WC run on CrMo₂WPt₄Pd₄ (Pmm2) finished: D(E) averaged from about 0.4 eV below to about 0.4 eV above EF = 0.721 states/eV per atom, spin polarization near the Fermi level = 14.94 %, maximum spin magnetic moment on a single atom = 2.457 μ_B
OFR2 run on scandium germanide ScGe (Pnma), Pb_Ge, with 25% lead finished: D(E) averaged from about 0.4 eV below to about 0.4 eV above EF = 0.530 states/eV per atom
r²SCAN run on lanthanum silver tin germanide LaAg₂SnGe (I4mm) finished: D(E) averaged from about 0.4 eV below to about 0.4 eV above EF = 0.260 states/eV per atom
HSE06 run on Ca2Cu3Ga2 (C2/m), Li substituting for Ga, 1 in 8 finished: D(E) averaged from about 0.4 eV below to about 0.4 eV above EF = 0.354 states/eV per atom
r²SCAN+SOC run on Ti5Nb3C2N6 (Pm) finished: D(E) averaged from about 0.4 eV below to about 0.4 eV above EF = 0.385 states/eV per atom
MS-B86bl run on Au2CuSn3 (Cmcm), Pt substituting for Au, 12.5% Pt finished: D(E) averaged from about 0.4 eV below to about 0.4 eV above EF = 0.363 states/eV per atom
r²SCAN+D3(BJ) run on Y₃PdAuAgIn₃ (P3) finished: D(E) averaged from about 0.4 eV below to about 0.4 eV above EF = 0.412 states/eV per atom
PBEsol run on hafnium niobium aluminum carbide HfNb₇Al₂C₆ (P3m1) finished: D(E) averaged from about 0.4 eV below to about 0.4 eV above EF = 0.243 states/eV per atom
r²SCAN+SOC run on MgAl2 (Fddd) finished: D(E) averaged from about 0.4 eV below to about 0.4 eV above EF = 0.398 states/eV per atom
HSE06 run on Ti₄MoC₄N (R3̄m), Hᵢ×, simulation box of 40 atoms finished: D(E) averaged from about 0.4 eV below to about 0.4 eV above EF = 0.208 states/eV per atom
PBEsol run on Mo2Cr (P-3m1) finished: D(E) averaged from about 0.4 eV below to about 0.4 eV above EF = 0.780 states/eV per atom
PBEsol run on Ru-Zn-Al compound Ru₂ZnAl₃ (P4/mmm), Li_Zn, substituted fraction x = 1/4 (remark: doubtful) finished: D(E) averaged from about 0.4 eV below to about 0.4 eV above EF = 0.358 states/eV per atom
r²SCAN+SOC run on La-Sc-Ir-Ga compound La₂ScIr₄Ga₃ (C222), Pd_Ir (site 3 of 3), substituted fraction x = 1/12 finished: D(E) averaged from about 0.4 eV below to about 0.4 eV above EF = 0.532 states/eV per atom
PBEsol run on Sc-Pd-Ag compound Sc₃Pd₄Ag (R3̄m), V_Pd× (next to 3 Ag, 6 Pd and 5 Sc), simulation box of 32 atoms finished: D(E) averaged from about 0.4 eV below to about 0.4 eV above EF = 0.595 states/eV per atom
BEEF-vdW run on hafnium germanide Hf₃Ge₂ (P4/mbm) finished: D(E) averaged from about 0.4 eV below to about 0.4 eV above EF = 0.666 states/eV per atom
optB88-vdW run on Hf2AgS4 (Fd-3m) finished: D(E) averaged from about 0.4 eV below to about 0.4 eV above EF = 0.384 states/eV per atom
SG4 run on Nb3Ti5C8 (R3m), Sc substituting for Ti (site 4 of 5), 6.67% Sc finished: D(E) averaged from about 0.4 eV below to about 0.4 eV above EF = 0.271 states/eV per atom
rVV10 run on Nb-Au compound NbAu₂ (P6/mmm) finished: D(E) averaged from about 0.4 eV below to about 0.4 eV above EF = 0.419 states/eV per atom
r²SCAN run on gadolinium osmium silicide GdOs₂Si₂ (I4/mmm), Au_Os, substituted fraction x = 1/10 finished: D(E) averaged from about 0.4 eV below to about 0.4 eV above EF = 0.455 states/eV per atom, spin polarization near the Fermi level = -6.15 %, total spin moment ms of the cell = 35.64 μ_B, maximum spin magnetic moment on a single atom = 6.815 μ_B
PBEsol run on Sr-Mg-Ag compound SrMgAg₅ (I4̄m2), Hᵢ×, simulation box of 28 atoms finished: D(E) averaged from about 0.4 eV below to about 0.4 eV above EF = 0.354 states/eV per atom
PBEsol run on Pd8GaGe2 (Immm), Cd substituting for Pd (next to 2 Ga, 2 Ge and 7 Pd), 4.17% Cd finished: D(E) averaged from about 0.4 eV below to about 0.4 eV above EF = 0.319 states/eV per atom
LDA run on zirconium indium nitride Zr₄InN₃ (P6₃/mmc), Inᵢ×, simulation box of 48 atoms finished: D(E) averaged from about 0.4 eV below to about 0.4 eV above EF = 0.325 states/eV per atom
HSE06 run on TaVN (P3m1), Nb substituting for Ta, 1 in 9 finished: D(E) averaged from about 0.4 eV below to about 0.4 eV above EF = 0.378 states/eV per atom
HSE06 run on scandium zirconium bismuth arsenide Sc₂Zr₂BiAs (I4mm), Sn_Bi, substituted fraction x = 1/5 finished: D(E) averaged from about 0.4 eV below to about 0.4 eV above EF = 0.724 states/eV per atom